At the HSE06+D3(BJ)//r2SCAN+rVV10 level, Cu_2 cluster on 1L-MoS₂ (non-reacted adsorption configuration) (remark: the same calculation in r2SCAN+rVV10 missed its lab check) shows an energy of the heaped or upright form less the flat-lying form of 0.07 eV.

According to r2SCAN+rVV10, wurtzite Al0.75Sc0.25N with Ga on 8.33% of the cation sites ((0001) film at -1% biaxial strain, one quasi-random Al32Sc12Ga4N48 cell, single domain) (remark: this method missed its lab check) has a piezoelectric modulus d33,f of a laterally clamped film along the surface normal of 6.52 pm/V.

At the TASK on r2SCAN geometries level, cubic SiC (3C, F-43m) doped with 7.6×10²⁰ cm⁻³ P (1.56% of the Si sites) (neutral dopants on a regular lattice, r2SCAN cell of the dopant-free crystal, SOC off) (remark: the same calculation in HSE06 missed its lab check) shows an electron optical mass (pristine host, rigid-band model, same carrier concentration) of 0.322 m_0 and an unscreened plasma frequency ħω_p (rigid-band model of the undoped host, same electron density) of 1.80 eV.

At the a mean-field microkinetic model on r2SCAN+rVV10//rev-vdW-DF2 (worse than guessing on published processes) level, thermal AB-cycle ALD of NiSi₂ (A = Ni(PF₃)₄, B = SiH₂Cl₂) on Si-terminated NiSi₂(111) (doses: 10 Pa for 2 s then 100 Pa for 10 s, with 5 s purges) (remark: this model missed its lab check; no growth of NiSi2; that may be false, as this functional puts deposition too far uphill) shows a net areal density of Ni atoms added per cycle at 400 °C of 0.00 atoms/nm² and a net areal density of Si atoms added per cycle at 400 °C of 0.00 atoms/nm².

At the PBE0-D3(BJ)//ωB97X-D3(BJ) level, the gas-phase ion-pair formation e⁻ + TiCpCl → TiCp⁺ + Cl⁻ + e⁻ (remark: not checked against measurements) shows a thermochemical reaction threshold ΔE(0 K) of 7.42 eV.

According to PBEsol ΔSCF on r2SCAN geometries, a complex of Pt at a substitutional site and N at a substitutional site in silicon-I (charge +1, atom: Si with 1 N at 1.90 Å and 3 Si at 2.38 to 2.42 Å, 1.9 Å from the defect) (remark: such values missed their lab check; one k-point can split like atoms by about 0.3 eV; the frozen core may make Si's shifts 10 to 20% too large) has a Si 2p BE shift vs. pristine crystal of 1.16 eV.

According to DFT-HSE06, V_N in a TiN(111)/m-HfO₂(001)/TiN(111) stack (6-fold Ti-coordinated site in the electrode, 3.5 Å from interface 1, 6.3×10¹³ cm⁻²) (remark: one site in one model; only its sign was checked against measurements) has an electron injection barrier shift (positive = EWF increase) of 0.00 eV.

At the BEEF-vdW on rescaled rev-vdW-DF2 geometries level, O in place of one Si atom 3.1 Å below the Ni-terminated δ-Ni2Si(100) surface (axes b < a < c, O relaxes off the site) (remark: the same calculation in rev-vdW-DF2 missed its lab check on pure metals; the clean slab may be magnetic) shows an energy to replace one silicon atom with oxygen, using gaseous H₂O minus H₂ as the source and solid silicon as the sink of 3.84 eV.

At the r2SCAN+rVV10 level, the short-circuited W(110)/Pca2_1-Hf₀.₅Zr₀.₅O₂(001)/W(110) heterostructure (monodomain film of 8 cation planes, chemically ordered, abrupt contacts, mismatch taken up by straining the bcc W, cubic fluorite as the zero of P, top interface decorated with 1/2 extra F per cation in the topmost plane) (remark: not checked against measurements) shows an interface-averaged electron Schottky barrier in the up-polarized state minus that in the down-polarized state of 0.16 eV, an energy of the up-polarized state relative to the down-polarized state of -0.19 J/m² and a top-electrode voltage at which both polarization states are equally stable (to first order) of 0.16 V.

At the ωB97M-V//ωB97X-D3(BJ) level, gaseous MoCl2(NMe2) (name: dichloro(dimethylamido)molybdenum) shows a 2S+1 (ground state) of 4.

At the LAK level, MgRh₆As₄ (magnesium rhodium arsenide) in P6̄m2 (geometry optimized at the r²SCAN level) shows an areal ballistic conductance for transport normal to the (0001) plane of 0.335 ×10¹⁵ S/m², an areal ballistic conductance for transport normal to the (101̄0) plane of 0.322 ×10¹⁵ S/m², an areal ballistic conductance for transport normal to the (112̄0) plane of 0.327 ×10¹⁵ S/m² and an areal ballistic conductance for transport normal to the (101̄1) plane of 0.337 ×10¹⁵ S/m².

According to DFT-r2SCAN, a Zn atom (bonded to 5 O; to 4 O without the defect; 3.54 Å from the defect) at an O vacancy (charge +2; the missing O was bonded to 3 In and 1 Ga; nearest metals Ga at 2.1 Å, In at 2.4 Å, In at 2.4 Å, In at 2.6 Å and In at 3.1 Å) in reduced-density amorphous InGaZnO₄ (ρ = 5.53 g cm⁻³) (remark: such values missed their lab check; a learned potential made the glass) has a nuclear quadrupole coupling constant C_Q of ⁶⁷Zn of -26.1 MHz and an asymmetry parameter η of the electric field gradient tensor of 0.32.

At the ωB97M-V//ωB97X-D3(BJ) level, the gas-phase dissociative ionization e⁻ + ZnEt(NEt2) → Zn(NEt2) + C2H5⁺ + 2 e⁻ (remark: not checked against measurements) shows a thermochemical reaction threshold ΔE(0 K) of 11.03 eV.

At the DFT-HSE06 level, N on O's site next to a vacancy of O in alpha-Al2O3 in R-3c (charge +2, spin 1/2, about C1 symmetry, nucleus: O with 4 Al at 1.87 to 1.96 Å, 2.57 Å from the atom with the most spin) shows a l = 1 component of the spin population in the atom's PAW sphere of 0.024 electrons.

According to DFT-r2SCAN, a complex of an interstitial H atom and F replacing O in cubic scandium oxide (charge state 0) (remark: such values missed their lab check, which had only other elements) has a Sc 2p EB(defective) − EB(pristine) in the initial-state picture for an atom 0.5 Å from the defect centre of -0.06 eV, a Sc 2p EB(defective) − EB(pristine) in the initial-state picture for an atom 3.3 Å from the defect centre of 0.02 eV, a Sc 2p EB(defective) − EB(pristine) in the initial-state picture for an atom 3.4 Å from the defect centre of 0.27 eV, a scandium 2p initial-state core-level shift (CLS) in binding energy with respect to the pristine crystal, for the one atom with the lower value among 2 inequivalent types 3.6 Å from the center of the defect of 0.10 eV, an initial-state chemical shift of the scandium 2p binding energy, referenced to the perfect lattice, for the atom with the higher value of 2 distinct kinds lying 3.6 Å from the centre of the defect of 0.24 eV and a Sc 2p EB(defective) − EB(pristine) in the initial-state picture for an atom 3.7 Å from the defect centre of 0.22 eV.

According to r2SCAN+rVV10, the reaction Et* + H* → C2H6 (ligand's removal by adsorbed hydrogen; following C2H6 → Et* + H*) on clean Ru(0001) (A = 1.01 nm² per surface cell) has a transition-state interatomic distance of the H–C bond made in the reaction of 1.57 Å, a TS bond length r(H–Ru), shortest of 3 bonds broken in the reaction of 1.68 Å, a TS bond length r(H–Ru), longest of 3 bonds broken in the reaction of 3.07 Å, a TS bond length r(C–Ru), shortest of 3 bonds broken in the reaction of 2.28 Å, a TS bond length r(C–Ru), longest of 3 bonds broken in the reaction of 3.66 Å and a lower bound on the imaginary frequency of the transition state of 972 cm^-1.

According to DFT-r2SCAN, a complex of an interstitial H atom and a N vacancy defect in 2H-aluminum nitride (charge state +2) (remark: the H fills the vacancy) has an average net Bader charge of 3 aluminum atoms at a distance of 2.0 Å from the defect centre of 2.36 e, an Al Bader charge (one atom, 2.6 Å from the defect center) of 2.37 e, an average net Bader charge of 3 nitrogen atoms at a distance of 3.0 Å from the defect centre of -2.39 e, an Al Bader charge (one atom, 3.0 Å from the defect center) of 2.40 e, an average net Bader charge of 6 nitrogen atoms at a distance of 3.1 Å from the defect centre of -2.39 e and a N Bader charge (one atom, 3.2 Å from the defect center) of -2.40 e.

According to r2SCAN-D4//ωB97X-D3(BJ), the gas-phase dissociation TeOF3 → TeF3 + O (remark: not checked against measurements) has a BDE at 0 K of 3.14 eV.

According to DFT (LDA), monoclinic HfO₂, space group P21/c, doped with magnesium (3.12% of cation sites) and containing 1.56% compensating oxygen vacancies (epitaxially strained to the (001) plane of the polar phase at 0% biaxial strain, in its own lowest-energy orientation, single Hf₃₁MgO₆₃ SQS) (remark: not checked against measurements) has a relative energy with respect to the ferroelectric Pca2_1 film of -43.6 meV per formula unit.

According to r2SCAN-D4//ωB97X-D3(BJ), gaseous Ir(C5Me5)⁻ (quartet, anion of: (pentamethylcyclopentadienyl)iridium) has an electronic energy of the S = 1/2 state relative to the S = 3/2 state of 0.47 eV.

At the RPBE//r2SCAN+rVV10 level, the reaction Zn(CH3CN)2* + 2 Cl* → Zn vacancy + ZnCl2(CH3CN)2(g) at a top Zn atom (originally bonded to 4 Cl) on (100) surface of δ-ZnCl₂ (surface area of 1.82 nm² per cell) (remark: not checked against measurements; a state may be metastable) shows an E_des of the etch product of 0.19 eV.

According to DFT-PBEsol, Ce-doped polar orthorhombic HfO₂ (Pca2₁) with Ce on 6.25% of cation sites (single-domain (001) epitaxial film at -1% in-plane biaxial strain, single Hf₃₀Ce₂O₆₄ SQS, 1 ∥ long axis, 3 ∥ polarization defined relative to the fluorite phase) (remark: not checked against measurements) has a piezoelectric tensor component e33 of -1.13 C/m2, a piezoelectric tensor component e31 of -1.12 C/m2, a piezoelectric tensor component e32 of -1.38 C/m2, a piezoelectric tensor component e15 of -0.08 C/m2 and a piezoelectric tensor component e24 of 0.75 C/m2.

At the r2SCAN+rVV10 level, substitutional Co on the Mo site in freestanding 2H-MoTe₂ monolayer (remark: such values missed their lab check) shows a (0/1−) defect level above the top of the valence band of 0.89 eV, a (0/1−) defect level below the bottom of the conduction band of 0.28 eV, a vacuum-aligned ε(0/-1) of -4.19 eV, a (1−/2−) defect level above the top of the valence band of 1.53 eV, a (1−/2−) defect level below the bottom of the conduction band of -0.36 eV and a vacuum-aligned ε(-1/-2) of -3.54 eV.

At the harmonic transition-state theory on rev-vdW-DF2 level, the dissociation of adsorbed CH₃CH₂CH₂C into adsorbed CH₃CH₂CHC and H on Ir(211) (remark: this method missed its lab check on barriers) shows a base-10 logarithm of the forward reaction rate constant in s⁻¹ at 200 °C of 9.2, a base-10 logarithm of the forward reaction rate constant in s⁻¹ at 300 °C of 9.9, a base-10 logarithm of the forward reaction rate constant in s⁻¹ at 400 °C of 10.4 and a log10 of the site-normalized backward rate constant in s⁻¹ at unit coverages, 300 °C of 6.0.